Q: What does HSE06 give for the complex formed by a substitutional titanium impurity at the silicon site and a substitutional boron impurity at the silicon site in β-silicon nitride (charge 0, spin 1/2, about Cs symmetry, nucleus: N with 1 B at 1.63 Å, 1 Si at 1.78 Å and 1 Ti at 1.96 Å, with the most spin)?
A: The ¹⁴N isotropic hyperfine coupling constant is 26.6 MHz, the ¹⁴N anisotropic hyperfine constant b (A∥ = a + 2b) is 34.8 MHz, the C_Q(¹⁴N) is 4.19 MHz, the η_Q is 0.57, the integrated spin magnetization in the atom's Voronoi volume is 0.718 electrons and the site-projected net spin of s character (PAW sphere) is 0.019 electrons.

Q: What does LAK on r2SCAN geometries give for a Ga atom (bonded to 4 O; 3.30 Å from the defect) at interstitial H (charge +1; as a hydroxyl; nearest metals Zn at 2.4 Å, Ga at 2.5 Å, Ga at 2.5 Å, In at 2.7 Å and In at 2.8 Å) in a-InGaZnO (In:Ga:Zn = 1:4:1) (remark: such values missed their lab check; a learned potential made the glass)?
A: The ⁷¹Ga C_Q is -12.7 MHz.

Q: What does transition-state theory on HSE06-D3(BJ)//r2SCAN+rVV10 with a ωB97M-V cluster correction give for the reaction O-SiH3* + MeOH → O-SiH2(OMe)* + H2 (co-reactant's ligand exchange; following O-H* + SiH3(NiPr2) → O-SiH3* + HNiPr2; the grafted Si is bonded to one O of the surface) on (101) face of α-cristobalite (SiO2) bearing 4.9 single silanols (≡Si–OH) per square nanometre (simulation box cross-sectional area: 1.63 nm2) (remark: r2SCAN+rVV10 missed its lab check on barriers; a higher saddle may lie on the way)?
A: The log10 of the rate constant (s⁻¹) for reaction from the adsorbed state at 300 °C is -2.6 and the log10 of the rate constant (s⁻¹) for reaction from the adsorbed state at 400 °C is -0.7.

Task: estimate the CCSD(T)//ωB97X-D3(BJ) result for gaseous FeI(CO)3 (name: tricarbonyliodoiron) (remark: not checked against measurements; a ground state's spin is unsure).
Answer: vertical ionization energy 8.43 eV

Q: What does PBEsol give for amorphous Ta72Ti18N10 (melt-quenched) (remark: a learned potential made the glass)?
A: The representative N-to-nearest-N distance is 3.64 Å, the typical interatomic distance from nitrogen to the closest titanium is 2.04 Å, the typical interatomic distance from nitrogen to the closest tantalum is 2.10 Å, the representative Ti-to-nearest-Ti distance is 2.79 Å, the typical interatomic distance from titanium to the closest tantalum is 2.69 Å and the representative Ta-to-nearest-Ta distance is 2.71 Å.

Task: estimate the RPBE ΔSCF on r2SCAN+rVV10 geometries result for an Al atom (bonded to C, and to 3 Cu of the surface) of intact adsorbed AlMe on bare Cu(111) slab (surface coverage 1.14 nm⁻²) (remark: its lab check passed, but had no case like this; its calibration, in a metal, may not carry over).
Answer: Al 2p3/2 core-level binding energy (CLBE, Fermi-level reference, aligned to one measured peak) 72.79 eV

Task: estimate the PBEsol result for an ordered alloy formed by replacing 1 out of every 16 Mo atoms with Ta in molybdenum (Im-3m) (Mo15Ta cell in Pm-3m, no net charge).
Answer: average lattice parameter a referred to the host unit cell 3.139 Å

Task: estimate the r2SCAN on HSE06 geometries result for a substitutional osmium impurity at the hafnium site in monoclinic hafnium oxide (P2_1/c) (charge +2, spin 1, about C1 symmetry, nucleus: O with 1 Os at 1.88 Å and 2 Hf at 2.22 to 2.26 Å, 1.88 Å from the atom with the most spin) (remark: in a test radical the isotropic part was over 25% off the all-electron value).
Answer: a_iso(¹⁷O) -11.7 MHz and ¹⁷O anisotropic hfi parameter (A∥ − a)/2 -8.17 MHz

Task: estimate the rev-vdW-DF2//r2SCAN+rVV10 result for the etch step (*Ge)(*GeH)2Ge• + CH2F2(g) → (*Ge)(*GeH)2GeF + CH2F(g) (the dangling bond taking F from CH2F2) on H-terminated Ge(110) (one H per surface Ge atom) (simulation box with 1.36 nm² in-plane area) (remark: r2SCAN+rVV10 missed its lab check on barriers; semilocal DFT tends to lower or remove radicals' barriers).
Answer: forward barrier from the adsorbed state 1.07 eV, TS energy relative to isolated reactants 0.90 eV, energy barrier for the back reaction from the adsorbed product complex 0.55 eV and overall energy barrier (largest increase from any state to a subsequent one, including desorption) 1.07 eV

Task: estimate the HSE06 ΔSCF on r2SCAN+rVV10 geometries result for a surface Al atom (bonded to 3 N, and to Cl of the adsorbate; 0.1 Å below the adsorbate-free surface's top heavy atom; one of 3 alike) beside reacted Si2Cl6 (split into Cl4Si2 (on Al and N) and 2 × Cl (on Al)) on bare AlN(10-10) (coverage 1.08 per nm²) (remark: its lab check passed, but had no case like this; other products may be lower).
Answer: binding energy offset of the aluminum 2p3/2 photoemission peak from the substrate's own peak 0.61 eV

Task: estimate the HISS result for interstitial O near the interfaces of Hf0.5Zr0.5O2 on an interfacial SiO2 layer on Si(001) (0.1 Å deep on the Si side of interface 4, lower Si(001)/SiO2, 2 Si bonds at q = 0, 2 Si bonds at q = -2) (remark: one site in one model; shallow levels aren't counted; the defect moves or rebonds away from this site).
Answer: defect charge stable across the Si bandgap 0.00 e

Q: What does optB88-vdW//rev-vdW-DF2 give for the dissociation step *SiCl2CH2CHCH2 → *CH2CHCH2 + *SiCl2 on the (110) facet of CoSi2 terminated by both Co and Si (remark: the same calculation in rev-vdW-DF2 missed its lab check)?
A: The activation energy from the adsorbed reactant is 1.20 eV.

Q: What does harmonic transition-state theory on optB88-vdW//rev-vdW-DF2 give for HCOOH* → COOH* + H* on Cp-precovered Rh(111) (1.9 Cp/nm²) (slab area 1.57 × 10⁻¹⁴ cm² per cell) (remark: the same calculation in rev-vdW-DF2 missed its lab check on clean surfaces' barriers; an adsorbed state may be short-lived)?
A: The log10 of the rate constant of the forward reaction in s⁻¹ at 200 °C is 8.2, the log10 of the rate constant of the forward reaction in s⁻¹ at 300 °C is 9.0 and the log10 of the rate constant of the forward reaction in s⁻¹ at 400 °C is 9.5.

Task: estimate the r2SCAN with semicore states result for a Ga atom (bonded to 4 O at 1.84 to 1.89 Å) in a-In-Ga-O (cation ratio In:Ga = 1:1) (defect-free quenched configuration #6) (remark: such values missed their lab check; a learned potential made the glass).
Answer: ⁷¹Ga C_Q 18.9 MHz

Task: estimate the r2SCAN result for one H atom captured by the N monovacancy in tetragonal Ta4N3 (I4/mmm) (energetically preferred N site, 6 Ta in the coordination shell of H).
Answer: lowest of the three local vibrational mode energies of H (host atoms fixed) 96 meV, second-lowest of the three local vibrational mode energies of H (host atoms fixed) 96 meV and highest vibrational mode energy ħω of H (host atoms fixed) 154 meV

Q: What does r2SCAN on HSE06 geometries give for the complex formed by a substitutional vanadium impurity at the silicon site and a substitutional chlorine impurity at the carbon site in 4H-silicon carbide (4H polytype, charge +2, spin 1, on the quasi-cubic site of C and the quasi-cubic site of Si, about C3v symmetry, nucleus: Si with 4 C at 1.84 to 1.91 Å, 3.17 Å from the atom with the most spin, mean of 6 alike) (remark: the isotropic part lacks core polarization)?
A: The A_iso(²⁹Si) is -6.37 MHz and the b(²⁹Si) (A∥ = a + 2b) is -0.50 MHz.

Task: estimate the harmonic transition-state theory on optB88-vdW//rev-vdW-DF2 result for the reaction Ru(acac)2(CO)2* → Ru(acac)(CO)2* + acac* on Ru/Si-terminated CsCl-type RuSi(110) (acac: acetylacetonate) (remark: the same calculation in rev-vdW-DF2 missed its lab check on barriers; DFT didn't follow the whole path).
Answer: log10 of the rate constant of the forward reaction in s⁻¹ at 200 °C 5.1, log10 of the rate constant of the forward reaction in s⁻¹ at 300 °C 6.7 and log10 of the rate constant of the forward reaction in s⁻¹ at 400 °C 7.8

Task: estimate the r2SCAN+rVV10//rev-vdW-DF2 result for the sublimation 1/2 Ga2(C2H6NO)2(Et)4(s) → GaC6H16NO(g) (C2H6NO has SMILES NCC[O-]) (molecular crystal, space group P21/c, 2 formula units per primitive cell, hypothetical packing copied from the Al analogue) (remark: the same calculation in rev-vdW-DF2 missed its lab check on differences between like compounds; the molecule's bonding changes as it leaves the crystal).
Answer: static-lattice sublimation energy 124.1 kJ mol⁻¹ and solid-to-gas enthalpy change at 298 K 119.9 kJ mol⁻¹

Q: What does r2SCAN give for boron interstitial at the coincident-site interface joining Al3Sc(111) to the N-terminated WC-type TaN(0001) face (most favorable segregation site, 1 solute per 0.87 nm², supercell with 1:4 surface cells, rotation angle 0°, in-plane strains in TaN of -1.6% and -1.6%) (remark: an idealized interface, with no sites tried inside the TaN)?
A: The shortest B-Sc distance from the solute is 2.21 Å and the atomic volume of the B solute (Voronoi) is 9.5 Å^3.

Q: What does B3LYP-D4/C-PCM give for the transition state in the aqueous cleavage of the Zr-N bond of ZrF3-NHZr(OH)3 (a cluster model of the oxidised surface of a nitride of Zr) by acid hydrolysis with H3O⁺ (3 further explicit waters, etchant at 1 mol/L, hydrolysis; at this point: Zr-N breaks and H transfer)?
A: The Zr–N_LG distance (LG: leaving group) is 3.303 Å and the imaginary frequency magnitude is 49 1/cm.

Q: What does HSE06 on r2SCAN geometries give for Sn_Ga at the Ga core of the 90° Shockley partial dislocation in cubic gallium arsenide (F-43m) (Burgers vector 1/6⟨112⟩, line along ⟨110⟩, glide plane (111), core structure: glide set, with the double-period reconstruction, one defect per 16.0 Å of line) (remark: not checked against measurements)?
A: The most stable charge state at the dislocation core with the Fermi level at mid-gap is 1 e and the ground-state charge of the defect in bulk material away from the dislocation, E_F at the middle of the band gap is 1 e.

Task: estimate the LAK on r2SCAN geometries result for an O atom (bonded to 2 In and 2 Zn; 3.56 Å from the defect) at an O vacancy holding one H (charge -1; as H on metal; the missing O was bonded to 4 Zn; nearest metals Zn at 1.7 Å, Zn at 1.8 Å, Zn at 2.3 Å, Zn at 3.2 Å and Zn at 3.4 Å) in a-In-Zn-O (cation ratio In:Zn = 1:2) (remark: such values missed their lab check; a learned potential made the glass; it may ionize in a larger cell; metals trap two of the electrons, and in HSE06 such forms are almost never as stable as charge +1; includes a lasting rearrangement of the glass).
Answer: ¹⁷O quadrupolar coupling constant C_Q 1.90 MHz

Task: estimate the HSE06 result for the complex formed by a substitutional hafnium impurity at the germanium site and a substitutional hafnium impurity at the germanium site in quartz-type germanium dioxide (charge +1, spin 1/2, about C1 symmetry, nucleus: O with 1 Ge at 1.73 Å and 1 Hf at 1.92 Å, 2.68 Å from the atom with the most spin) (remark: a lower, rearranged state exists).
Answer: a_iso(¹⁷O) -3.51 MHz, ¹⁷O anisotropic hfi parameter (A∥ − a)/2 -6.59 MHz, C_Q(¹⁷O) -4.79 MHz, η_Q 0.29, integrated spin magnetization in the atom's Voronoi volume 0.035 electrons and site-projected net spin of s character (PAW sphere) 0.001 electrons

Task: estimate the rev-vdW-DF2 result for interstitial F in the subsurface of Al-terminated RuAl(100) (adsorbate density 5.6 F nm⁻² (4/cell), lowest-energy subsurface position of the weakest-bound atom for depths down to 2.15 Å, remaining adsorbates on the surface) (remark: metastable, as a structure with another adatom moved lies lower).
Answer: largest shift in a host atom's position caused by all fluorine atoms in the cell 0.64 Å and lattice distortion energy of the host per cell, induced by all F atoms together 2.32 eV

Q: What does PBEsol give for Mg5/Ru(0001) (most stable cluster geometry obtained, surface reaction not included) (remark: the same calculation in r2SCAN+rVV10 missed its lab check)?
A: The binding energy per atom relative to isolated adatoms (positive = bound) is -0.13 eV, the reaction energy for cluster(N) → cluster(N−1) + isolated adatom, all adsorbed is -0.16 eV, the formation energy per atom with respect to bulk metal is -0.75 eV, the binding energy per atom relative to free atoms (positive = bound) is 2.47 eV and the ΔE of fission into supported clusters of size 3 and 2 is -0.22 eV.

Task: estimate the HSE06 ΔSCF on r2SCAN+rVV10 geometries result for a surface O atom (bonded to 2 Ti, and to Hf of the adsorbate; level with the adsorbate-free surface's top heavy atom; one of 2 alike) beside intact adsorbed HfCl4 on bare anatase TiO2(101) (coverage 0.86 per nm²) (remark: its lab check passed, but had no case like this).
Answer: E_B(O 1s) (adsorbate-free surface E_vac = 0, calibrated to one experimental line) 535.86 eV and binding energy offset of the oxygen 1s photoemission peak from the substrate's own peak 0.21 eV

Q: What does ωB97M-V/SMD//B3LYP-D4 give for Si–O bond cleavage in Si(OSiH3)3-OH (a cluster model of SiO2) by NH3 in aqueous solution (associative pathway, 3 additional explicit waters, etchant concentration 1 mol/L) (remark: this method missed its lab check)?
A: The TS4 electronic energy relative to infinitely separated reactants (Si-O bond scission) is 24.3 kJ mol⁻¹ and the ΔE_elec of the product complex vs. separated reactants is 3.3 kJ mol⁻¹.

Q: What does rev-vdW-DF2 give for adsorbed AlI3 on Al-terminated Al3Ti(110) carrying 10.0 pre-adsorbed Cl per nm² (slab area 1.4 × 10⁻¹⁴ cm² per cell) (remark: this method missed its lab check on clean surfaces; the surface itself rearranges; an adsorbed state may be short-lived; it may split as it lands; the layer has a lower arrangement that the search missed; may include a further rebuilding of the surface; it binds differently on the clean surface)?
A: The ΔE_ads relative to the clean surface (positive = weaker adsorption) is 1.54 eV.

Q: What does rev-vdW-DF2 give for the band of the symmetric Si-C stretch of CH3 bonded to Si (mixed with the bend of SiH bonded to three Si; one mode per cell) at the reacting site after the step Si-H* + SiMe3Cl → Si-SiMe3* + HCl on dimerized Si(100) slab (2×1 reconstruction, one terminal H per dimer atom) (computational cell 1.2 nm² in area) (remark: the product may have lower forms)?
A: The harmonic normal-mode frequency is 603 1/cm.

Q: What does G0W0@ωB97X-D3(BJ)//ωB97X-D3(BJ) give for gaseous Htfac (name: trifluoroacetylacetone (enol))?
A: The binding energy of the occupied level numbered 7 from the HOMO, degenerate sets counted once is 15.1 eV, the binding energy of the occupied level numbered 8 from the HOMO, degenerate sets counted once is 15.5 eV, the binding energy of the occupied level numbered 9 from the HOMO, degenerate sets counted once is 15.8 eV, the binding energy of the occupied level numbered 10 from the HOMO, degenerate sets counted once is 16.1 eV, the binding energy of the occupied level numbered 11 from the HOMO, degenerate sets counted once is 17.0 eV and the binding energy of the occupied level numbered 12 from the HOMO, degenerate sets counted once is 17.0 eV.

Task: estimate the r2SCAN+rVV10//rev-vdW-DF2 result for SiF on Si-terminated tetragonal WSi2(112) with 4.8 preadsorbed Cl atoms per nm² (slab area 1.24 × 10⁻¹⁴ cm² per cell) (remark: the same calculation in rev-vdW-DF2 missed its lab check on clean surfaces; the surface itself rearranges).
Answer: ΔE_ads relative to the clean surface (positive = weaker adsorption) -0.22 eV

Task: estimate the r2SCAN on r2SCAN+rVV10 geometries result for a Cl atom (in Cl4Ta; bonded to Ta; one of 2 alike) of reacted TaCl5 (split into Cl4Ta (on F, O and Zn) and Cl (on Zn)) on fluorinated hexagonal (wurtzite) ZnO(10-10) with a surface F density of 11.9 nm⁻² (surface coverage 0.75 nm⁻²) (remark: the surface is metastable, as it has a lower form; other products may be lower).
Answer: atoms-in-molecules (AIM) charge on Cl in the ground state -0.47 e, Q_Bader of Cl (final state, incl. core-hole charge) 0.13 e, Bader electrons gained by the adsorbate upon core-hole creation (overestimates the charge transfer) 0.34 and max–min spread in initial-state Cl 2p3/2 chemical shifts among like atoms 0.28 eV